Calculated properties

We ran DFT-r2SCAN on a Zn atom (bonded to 4 O and 1 H; to 4 O without the defect; 2.14 Å from the defect) at interstitial H (charge -1; as H on metal; nearest metals Ga at 1.7 Å, Zn at 1.8 Å, Zn at 2.1 Å, Zn at 3.3 Å and Ga at 3.7 Å) in amorphous InGaZnO4 of low density (5.53 g/cm³) (remark: such values missed their lab check; a learned potential made the glass; usually not the lowest form at this charge; includes a lasting rearrangement of the glass) and found that its quadrupole coupling C_Q of ⁶⁷Zn is 15.5 MHz and its field-gradient asymmetry η is 0.73.

When the solution-phase Si-Si bond oxidation of Si(OH)3-SiH3 (Si cluster model, oxidizer: HOCl, solvent: water) (pathway other than the lowest located, oxidation via two or more elementary steps, 3 additional waters treated explicitly, 1 molar etchant) is calculated with r²SCAN-D4/SMD//B3LYP-D4 (remark: this method missed its lab check), the Gibbs energy barrier at 25 °C (largest rise from the reactants or any minimum reached first) is 53.8 kJ/mol.

When the etch step (*Si)SiH3 → *SiH + SiH2(g) (SiH2 leaving; once the site has reacted with 2 H2) on H/Si(100)-(2×1) with H-Si-Si-H dimers (simulation box with 1.18 nm² in-plane area) is calculated with r²SCAN+rVV10 (remark: may include the relief of strain in an etched pit), the length of the new Si-H bond in the product is 1.48 Å.

We ran PBEsol ΔSCF on r²SCAN+rVV10 geometries on an O atom (bonded to N, and to Al of the surface) of intact adsorbed N2O on bare α-Al2O3(0001) (coverage 0.73 per nm²) (remark: not checked against measurements; less sure, as electrons probably drifted into a level that the hole pulls down) and found that its core-level O 1s binding-energy shift (relative to O bonded to N in gaseous N2O) is -0.20 eV.

When the aqueous equilibrium [VO(O2)(OH)2]⁻ + H2O2 ⇌ [VO(O2)2(H2O)]⁻ + H2O (ligand, in any protonation state: peroxide) is calculated with PBE0-D3(BJ)/SMD//B3LYP-D4 with no outer waters (remark: not checked against measurements, and ωB97M-V/SMD's mean absolute error on binding constants is 8.1 log units), the log10 of the equilibrium constant at 25 °C is 4.5.

We ran r²SCAN+rVV10//rev-vdW-DF2 on the reaction 3/2 Mo(s) + MoOCl4(g) → 2 MoCl2(s) + 1/2 MoO2(s) (remark: this method missed its lab check, putting depositions too far uphill) and found that its electronic reaction energy is -3.42 eV, its reaction free energy with each gas at 1 bar (200 °C) is -2.24 eV, its reaction free energy with each gas at 1 bar (300 °C) is -2.01 eV and its reaction free energy with each gas at 1 bar (400 °C) is -1.78 eV.

We ran DFT-HSE06 on an Y_B center in h-BN and found that its highest stable charge is 1 e and its lowest stable charge is -1 e.

We ran ωB97M-V//ωB97X-D3(BJ) on the gas-phase dissociative electron attachment e⁻ + TiF2(NMe2) → TiF2 + NMe2⁻ (remark: not checked against measurements) and found that its thermochemical threshold energy at 0 K is 3.12 eV.

We ran transition-state theory on r²SCAN+rVV10 on the reaction Ru(EtCp)2 → Ru(EtCp)* + EtCp* (Ru(EtCp)2 = bis(ethylcyclopentadienyl)ruthenium) at a full inhibitor layer of butylamine (bound by BuNH2 → C4H10N* + ½ H2; 6.1 per nm²) on bare Cu(111) surface (in-plane cell area 1.48 nm², pressure of the gas 10 Pa) (remark: not checked against measurements; a surface atom is drawn up, over an unknown barrier; from a constrained structure, not a true saddle; its electronic state is in doubt; the final products' energy is unknown; with estimated vibrations) and found that its log10 of the net rate per site in s⁻¹, ignoring competing reactions (150 °C) is -50.3, its log10 of the net rate per site in s⁻¹, ignoring competing reactions (250 °C) is -40.8 and its log10 of the net rate per site in s⁻¹, ignoring competing reactions (350 °C) is -34.3.

When gas-phase dissociative attachment (e + Al(NCO) → NCO + Al⁻) is calculated with ωB97M-V//ωB97X-D3(BJ) (remark: not checked against measurements), the thermochemical threshold energy at 0 K is 5.03 eV.

We ran DFT-PBEsol on Al0.75Sc0.25N in the zinc blende structure with magnesium occupying 12.5% of the cation sites and compensating vacancies at 4.17% of the nitrogen sites (fully relaxed Al30Sc12Mg6N46 supercell, one special quasi-random structure) (remark: not checked against measurements) and found that its lattice constant a is 4.549 Å.

We ran r²SCAN+rVV10 on wurtzite GaN with 8.33% Gd on the cation sublattice ((0001) film, biaxial strain ε = -2%, one Ga44Gd4N48 quasirandom cell, no domain walls) and found that its clamped-ion piezoelectric constant e33 is -0.97 C/m², its internal-strain part of the piezoelectric constant e33 is 1.67 C/m² and its clamped-ion elastic constant C33 is 452 GPa.

When Si at the Σ3 (110) twist grain boundary in bcc Mo (substituting for Mo, 4.75 solute atoms per nm²) is calculated with DFT-r2SCAN, the shortest Si-Mo distance is 2.61 Å, the shortest Si-Si distance is 2.73 Å, the Bader charge of the Si solute is -0.47 e and the expansion normal to the boundary, relative to the clean one is -0.11 Å.

We ran ωB97X-D3(BJ) on gaseous SbCl3(OH2) (name: aquatrichloroantimony) and found that its Hirshfeld charge on the Sb atom is 0.48 e, its Hirshfeld charge on each Cl atom is -0.20 e and its Hirshfeld charge on the aqua ligand is 0.09 e.

When oxygen at the coincidence-lattice interface of iridium (111) with the titanium-terminated (111) face of TiN (areal solute density 1/1.02 nm⁻², commensurate 16:13 surface cells, θ = 13.9°, ε(TiN) = 0.8%, 0.8%) is calculated with DFT-r2SCAN (remark: not checked against measurements; an idealized interface, with no sites tried inside the TiN), the segregation energy from a substitutional site in bulk Ir (negative if bound) (most stable site) is -3.21 eV.

When the gas-phase abstraction Ru(EtCp)2 + CH3 → Ru(cyclo[C(CH2CH2)CHCHCHCH])(EtCp) + CH4 is calculated with ωB97X-D3(BJ), the C-H distance (reacting bond in the first reactant) is 1.10 Å, the C-H Mayer bond order (reacting bond in the first reactant) is 0.97, the Hirshfeld charge on the Ru in the first reactant is 0.30 e and the Hirshfeld charge on the C at the reaction site in the first reactant is -0.12 e.

When the reaction Rh(EtCp)* + O* → Rh(cyclo[C(CHCH3)CHCHCHCH])* + OH* on Rh(211) is calculated with r²SCAN+rVV10//rev-vdW-DF2 (remark: the same calculation in rev-vdW-DF2 missed its lab check; the slab's lower magnetic state isn't used), the activation barrier from the separately adsorbed reactants is 1.23 eV.

We ran PBE0-D3(BJ) on the gas-phase reaction AlH2(NHtBu) → AlH2 + NHtBu and found that its Al-N distance to the leaving ligand in the reactant is 1.770 Å, its total Wiberg-Mayer bond order to the leaving ligand is 1.03, its relaxed force constant of the bond that breaks is 385 N/m, its Bader charge on the leaving ligand in the reactant is -0.79 e and its electronic dissociation energy to unrelaxed fragments is 426 kJ/mol.

When the gas-phase reaction TeH(NHtBu) → TeH(NH2) + Me2C=CH2 is calculated with ωB97M(2)//PBE0-D3(BJ) (remark: not checked against measurements), the reaction enthalpy at 298 K is 75.1 kJ/mol.

We ran CCSD(T)//ωB97X-D3(BJ) on the gas-phase ion-pair formation e⁻ + 1,4-C6H4(NH2)2 → C6H7N2⁺ (SMILES [NH]c1ccc(N)cc1) + H⁻ + e⁻ (parent molecule: 1,4-diaminobenzene) (remark: not checked against measurements) and found that its thermochemical threshold energy at 0 K is 9.51 eV.

When the removal of one chlorine atom from an isolated HOCl molecule to leave OH is calculated with ωB97M-V//ωB97X-D3(BJ) (remark: not checked against measurements), the bond dissociation energy at 0 K is 2.38 eV.

We ran DFT-r2SCAN on a Zr_Hf-H_i pair in monoclinic HfO2 (space group P2_1/c) (overall spin moment 1 μB when the defect charge is 0, 0 μB when it is -1, metastable arrangement when it is -1) (remark: one charge is never the lowest (negative U); one charge would lose its carrier to a band; such values missed their lab check) and found that its relaxation energy (charge 0, from the geometry of charge -1) is 0.62 eV, its Huang Rhys factor (charge 0, from the geometry of charge -1) is 15, its effective phonon energy (charge 0, along the 0/-1 configuration coordinate) is 29 meV and its effective phonon energy (charge -1, along the 0/-1 configuration coordinate) is 26 meV.

When the removal of one chlorine atom from an isolated GeCl2(C2H4) molecule to leave GeCl(C2H4) is calculated with CCSD(T)//ωB97X-D3(BJ) (remark: not checked against measurements), the bond dissociation energy at 0 K is 3.65 eV.

When the 4H polytype of KNbO3 (fully relaxed, space group P21) is calculated with HSE06 on r²SCAN+rVV10 geometries (remark: not checked against measurements; the 4H hexagonal cell's phonons weren't tested), the calculated band gap is 4.02 eV.

We ran optB88-vdW//rev-vdW-DF2 on H adatom overlayer on Al/Rh-terminated RhAl(110) (slab area 1.01 × 10⁻¹⁴ cm² per cell) (remark: not checked against measurements) and found that its mean formation energy per adsorbate (1.0 per nm², against H2(g)) is -0.43 eV, its mean formation energy per adsorbate (4.0 per nm², against H2(g)) is -0.39 eV, its mean formation energy per adsorbate (5.9 per nm², against H2(g)) is -0.38 eV, its mean formation energy per adsorbate (7.9 per nm², against H2(g)) is -0.36 eV, its mean formation energy per adsorbate (11.9 per nm², against H2(g)) is -0.26 eV and its mean formation energy per adsorbate (13.8 per nm², against H2(g)) is -0.24 eV.

When the reaction WH2Cp2* → WH2(Cp)* + (Cp)* on W(110) is calculated with harmonic transition-state theory on optB88-vdW//rev-vdW-DF2 (remark: the same calculation in rev-vdW-DF2 missed its lab check on barriers; the barrier may be too low, as DFT didn't follow the whole path; the barrier may be far too high, as the path may not begin at the reactant's lowest pose; it probably has a faster way to split), the log10 of the forward rate constant in s⁻¹ (200 °C) is 7.5, the log10 of the forward rate constant in s⁻¹ (300 °C) is 8.4, the log10 of the forward rate constant in s⁻¹ (400 °C) is 9.0, the log10 of the backward rate constant in s⁻¹ (300 °C, per site at unit coverages) is 5.1 and the log10 of the reaction probability per collision from the gas (300 °C) is 0.0.

When a Pd_Si center in zinc-blende SiGe (space group F-43m) (ordered alloy, total magnetic moment 1 μB for q = +1 and 0 μB for q = 0) is calculated with DFT-r2SCAN (remark: the same atoms are lower as another defect; the spin is unsure; from an extrapolated curve; such barriers missed their lab check, and real ones can be far lower), the classical capture barrier from the configuration-coordinate curves (hole capture at charge 0) is 0.01 eV.

When amorphous SiBCN with 8% H and one added Al atom (total charge +3, EF halfway between the band edges, sample mean over cells with the metal at each cell's lowest-energy site) is calculated with PBEsol on r²SCAN geometries (remark: not checked against measurements; the glass is a bond-switching model; the guest binds to a flaw of the glass in some cells; the glass settled further in some cells; this method may prefer other sites), the solution energy (against bulk Al) is 0.45 eV and the solution energy (against a free Al atom) is -3.36 eV.

We ran r²SCAN+rVV10 on a P4mm BaTiO3(001) slab between two RuO2-terminated SrRuO3(001) electrodes held at the same potential (17 cation planes thick, ending in BaO, cubic perovskite SrRuO3 strained to fit the film, abrupt single-domain model, with La in place of all the outermost cations at its top interface, polarized away from the top interface, reached by spontaneous reversal from the opposite polarity, at the interface that the polarization points toward) (remark: not checked against measurements) and found that its areal density of contacts from the film's Ba to the electrode's Ru is 25.4 per nm², its shortest length of contacts from the film's Ba to the electrode's Ru is 3.41 Å, its mean length of contacts from the film's Ba to the electrode's Ru is 3.41 Å, its areal density of contacts from the film's Ba to the electrode's Sr is 6.4 per nm², its shortest length of contacts from the film's Ba to the electrode's Sr is 3.90 Å and its mean length of contacts from the film's Ba to the electrode's Sr is 3.90 Å.

We ran HSE06 on r²SCAN geometries on an O atom (bonded to 3 In and 1 Ga; 2.70 Å from the defect) at an O vacancy holding one H (charge -1; as H on metal; the missing O was bonded to 3 In and 1 Ga; nearest metals Ga at 1.6 Å, In at 2.3 Å, In at 2.6 Å, In at 3.0 Å and In at 3.6 Å) in amorphous In-Ga-O with In:Ga = 3:1 (remark: such values missed their lab check; a learned potential made the glass; it may ionize in a larger cell; metals trap two of the electrons, and in HSE06 such forms are almost never as stable as charge +1) and found that its quadrupole coupling C_Q of ¹⁷O is 3.39 MHz.

We ran PBE0-D3(BJ)//ωB97X-D3(BJ) on the gas-phase dissociation SiPhCl3 → SiPhCl2 + Cl (remark: not checked against measurements) and found that its bond dissociation energy at 0 K is 4.62 eV.

We ran r²SCAN+rVV10 on acetic acid adsorbed on bare Ta(110) (coverage 0.81 per nm², reacted: split into C2H3O (on Ta) and OH (on Ta), 1 C-O bond opened) (remark: this method missed its lab check; other products may be lower) and found that its reactive adsorption energy from the gas (negative if exothermic) is -4.96 eV.